DFT results

Q: What does r2SCAN+rVV10 give for the etch step (*O)(*Si)(*SiH)SiH + HCl(g) → (*O)(*Si)SiHCl + *SiH2 (HCl breaking the Si-Si dimer bond; O inserted in one of its back bonds) on silicon (100)-(2×1) with a single hydrogen on each dimer atom (periodic surface cell, 1.18 nm² in area)?
A: The interatomic Si-Cl distance in the activated complex (bond made by the reaction) is 2.96 Å, the interatomic Si-H distance in the activated complex (bond made by the reaction) is 1.75 Å, the chlorine-hydrogen distance in the transition-state geometry, for the bond that breaks is 1.80 Å, the Si-Si interatomic distance at the saddle point, a bond the reaction breaks is 2.90 Å and the lower bound on the magnitude of the transition-state imaginary frequency is 756 cm^-1.